DFT results

| crystal | symmetry | case | method | remark | substitution energy [eV] |
|---|---|---|---|---|---|
| V6RhSi | Pm-3 | arsenic atom occupying a silicon lattice site (As_Si), 1 in every 4 substituted | MS0 | doubtful: it includes the strain energy of another functional's geometry | -0.1 |
| Mn2Pd4SnSb | R-3m | Cr substituting for Mn, 1 in 8 | GGA-PBEsol | - | 0.5 |
| Cu3AsSSe3 | Cm | germanium atom occupying an arsenic lattice site (GeAs), 1 in every 4 substituted | HSE06 | - | -0.7 |
| melilite-type Sr2MnGe2O7 | - | sulfur atom occupying an oxygen lattice site (SO) (site 2 of 3), 1 in every 28 substituted | HSE06 | doubtful: it includes the strain energy of another functional's geometry | 2.0 |
| Zr5Pb3As | P6_3/mcm | zinc atom occupying an arsenic lattice site (ZnAs), 1 in every 4 substituted | r²SCAN | - | 1.5 |
| Ag2CdGeS4 | Pna2_1 | zinc atom occupying a cadmium lattice site (ZnCd), 1 in every 4 substituted | r²SCAN | - | -0.2 |
| Hf4AlC2Se | P-6m2 | Br substituting for Se, 1 in 4 | GGA-PBEsol | - | 1.2 |
| TiAlN | I-4m2 | V substituting for Ti, 1 in 10 | SevenNet-0 (machine-learned potential) | - | 0.8 |
| Y3Sc5N8 | C2/m | carbon atom occupying a nitrogen lattice site (CN) (site 1 of 4), 1 in every 16 substituted | r2SCAN+D3(BJ)+SOC | - | 4.3 |
| ordered FeGe0.5Si0.5 | P4/mmm | aluminum atom occupying a silicon lattice site (AlSi), 1 in every 8 substituted | MACE-MPA-0 (machine-learned potential) | - | 0.0 |
| BaYBSe4 | P2_1/m | iodine atom occupying a selenium lattice site (ISe) (site 1 of 3), 1 in every 16 substituted | mBEEF | doubtful: it includes the strain energy of another functional's geometry | 1.0 |
| Cu2ZnSiS2Te2 | Fmm2 | chlorine atom occupying a sulfur lattice site (ClS), 1 in every 8 substituted | GGA-PBEsol | doubtful | 0.8 |
| YV6Sn6 | P6/mmm | gallium atom occupying a tin lattice site (Ga_Sn) (6-fold site), 1 in every 18 substituted | r²SCAN | - | -0.1 |
| Pb3CdSnTe5 | Cm | silver atom occupying a lead lattice site (AgPb) (site 2 of 3), 1 in every 9 substituted | LDA | doubtful: it includes the strain energy of another functional's geometry | 1.0 |
| Y3MnAl3Si2 | P-62m | Sc substituting for Y, 1 in 9 | HSE06 | not the ground state; doubtful | 0.3 |
| Ta2PdSe6 | C2/m | phosphorus atom occupying a selenium lattice site (PSe) (site 2 of 3), 1 in every 18 substituted | r2SCAN+D3(BJ) | - | 1.4 |
| BaIn2As2 | P2/m | selenium atom occupying an arsenic lattice site (SeAs) (site 2 of 4), 1 in every 16 substituted | PET-OMAD-S (machine-learned potential) | - | -0.6 |
| tungsten (W) | Pm-3n | sodium on a lattice site (NaW) (14-fold site), 1 in every 32 substituted | PET-OMAD-S (machine-learned potential) | - | 4.4 |
| VMoAs4 | Cm | phosphorus atom occupying an arsenic lattice site (P_As) (next to 3 As, 2 Mo and 1 V), 1 in every 24 substituted | optPBE-vdW | - | -0.3 |
| Ca4MgAg | P4/mmm | cadmium atom occupying a silver lattice site (CdAg), 1 in every 4 substituted | r²SCAN | - | -0.1 |
| Sc5SiS4 | I4/m | gallium atom occupying a silicon lattice site (GaSi), 1 in every 4 substituted | r²SCAN | - | 0.5 |
| CuAuO2 | P6_3/mmc | nitrogen atom occupying an oxygen lattice site (NO), 1 in every 16 substituted | BEEF-vdW | doubtful: it includes the strain energy of another functional's geometry | 2.8 |
| SnGe5 | C2221 | B substituting for Ge (site 2 of 4), 1 in 20 | GGA-PBEsol | doubtful: it relaxed to a cell whose proportions differ from the given one's by over 8% | 0.9 |
| wurtzite CdTe | P63mc | Zn substituting for Cd, 1 in 18 | N12 | doubtful: it includes the strain energy of another functional's geometry | 0.0 |